First-principles data

r2SCAN run on baddeleyite-type hafnium(IV) oxide, Cu(i)–Mg(Hf) pair, charge-state-specific ground-state geometry (remark: not checked against measurements) finished: lowest principal elastic dipole moment at charge -1 and EF = Ev (positive sign: defect expands the lattice) = 2.2 eV, intermediate principal value of the elastic dipole tensor (positive = expansive) for charge state -1, Fermi level at the VBM = 5.1 eV, maximum eigenvalue of the elastic dipole tensor Pij for q = -1 and EF = E_VBM (positive = expansive) = 10.2 eV
HSEsol run on α-quartz SiO2 [P3221], Be on Si's site, in its lowest form at each charge (remark: the spin is unsure; depends on the cell's size; not checked against measurements) finished: minimum principal component of the elastic dipole tensor for q = 0 (positive = expansive) = -8.6 eV, intermediate principal elastic dipole component, charge 0 (sign convention: positive = expansive) = 4.1 eV, maximum eigenvalue of the elastic dipole tensor Pij for q = 0 (positive = expansive) = 9.1 eV
PBEsol run on rutile germanium(IV) oxide [P4_2/mnm, no. 136], Vac(O)–F(O) pair, in the energetically most favorable arrangement on its migration route (remark: the pair may not be bound; a rival form or path lies close; not checked against measurements) finished: lowest principal elastic dipole moment at charge +3 and EF = Ev (positive sign: defect expands the lattice) = -6.2 eV, intermediate principal value of the elastic dipole tensor (positive = expansive) for charge state +3, Fermi level at the VBM = 10.8 eV, maximum eigenvalue of the elastic dipole tensor Pij for q = +3 and EF = E_VBM (positive = expansive) = 23.6 eV
HSE06 run on 4H-SiC [P63mc], interstitial Au, in the lowest form on its migration path (remark: a rival form or path lies close; not checked against measurements) finished: lowest principal elastic dipole moment at charge -1 and EF = Ev (positive sign: defect expands the lattice) = 24.9 eV, intermediate principal value of the elastic dipole tensor (positive = expansive) for charge state -1, Fermi level at the VBM = 25.0 eV, maximum eigenvalue of the elastic dipole tensor Pij for q = -1 and EF = E_VBM (positive = expansive) = 41.3 eV
HSE06 run on zinc-blende SiGe, Y(Si), ordered alloy, ground-state structure in each charge state (remark: not checked against measurements) finished: lowest principal elastic dipole moment at charge +1 and EF = Ev (positive sign: defect expands the lattice) = 3.1 eV, intermediate principal value of the elastic dipole tensor (positive = expansive) for charge state +1, Fermi level at the VBM = 6.5 eV, maximum eigenvalue of the elastic dipole tensor Pij for q = +1 and EF = E_VBM (positive = expansive) = 11.7 eV
HSEsol run on InGaZnO4 [P2/m], Li on Zn's site, with its cations ordered, in its lowest form at each charge (remark: the supercell may bias an open shell's anisotropy; not checked against measurements) finished: lowest principal elastic dipole moment at charge +1 and EF = Ev (positive sign: defect expands the lattice) = -0.7 eV, intermediate principal value of the elastic dipole tensor (positive = expansive) for charge state +1, Fermi level at the VBM = 1.6 eV, maximum eigenvalue of the elastic dipole tensor Pij for q = +1 and EF = E_VBM (positive = expansive) = 4.7 eV
HSE06 run on zinc-blende gallium monophosphide, Vac(Ga)–Si(Ga) pair, in the energetically most favorable arrangement on its migration route (remark: not checked against measurements) finished: lowest principal elastic dipole moment at charge -2 and EF = Ev (positive sign: defect expands the lattice) = -10.2 eV, intermediate principal value of the elastic dipole tensor (positive = expansive) for charge state -2, Fermi level at the VBM = -9.6 eV, maximum eigenvalue of the elastic dipole tensor Pij for q = -2 and EF = E_VBM (positive = expansive) = -8.4 eV
DD-r2SCAN run on wurtzite gallium mononitride [P6_3mc, no. 186], O(N)–Mg(Ga) pair, charge-state-specific ground-state geometry (remark: not checked against measurements) finished: minimum principal component of the elastic dipole tensor for q = 0 (positive = expansive) = 2.0 eV, intermediate principal elastic dipole component, charge 0 (sign convention: positive = expansive) = 3.4 eV, maximum eigenvalue of the elastic dipole tensor Pij for q = 0 (positive = expansive) = 3.7 eV
PBEsol run on Mo [Im-3m], Al on Mo's site next to a vacancy of Mo, in the lowest form on its migration path (remark: a rival form or path lies close; this method missed its lab check) finished: lowest principal elastic dipole moment (positive sign: defect expands the lattice) = -13.0 eV, median of the three elastic dipole tensor eigenvalues (positive when the crystal tends to expand) = -11.2 eV, largest principal value of the elastic dipole tensor (positive for lattice expansion) = -11.2 eV
DD-r2SCAN run on rhombohedral LaAlO3 [R-3c], interstitial H, in its lowest form at each charge (remark: rough, as the host's stress is far from linear; not checked against measurements) finished: lowest principal elastic dipole moment at charge +1 and EF = Ev (positive sign: defect expands the lattice) = 1.2 eV, intermediate principal value of the elastic dipole tensor (positive = expansive) for charge state +1, Fermi level at the VBM = 2.6 eV, maximum eigenvalue of the elastic dipole tensor Pij for q = +1 and EF = E_VBM (positive = expansive) = 11.9 eV
DD-r2SCAN run on bixbyite scandium sesquioxide, Vac(Sc)–Vac(O) pair, charge-state-specific ground-state geometry (remark: not checked against measurements) finished: lowest principal elastic dipole moment at charge -3 and EF = Ev (positive sign: defect expands the lattice) = 7.8 eV, intermediate principal value of the elastic dipole tensor (positive = expansive) for charge state -3, Fermi level at the VBM = 8.1 eV, maximum eigenvalue of the elastic dipole tensor Pij for q = -3 and EF = E_VBM (positive = expansive) = 16.4 eV
PBEsol run on m-zirconium(IV) oxide, Si(i), in the energetically most favorable arrangement on its migration route (remark: not checked against measurements) finished: lowest principal elastic dipole moment at charge +4 and EF = Ev (positive sign: defect expands the lattice) = -1.8 eV, intermediate principal value of the elastic dipole tensor (positive = expansive) for charge state +4, Fermi level at the VBM = 7.9 eV, maximum eigenvalue of the elastic dipole tensor Pij for q = +4 and EF = E_VBM (positive = expansive) = 21.1 eV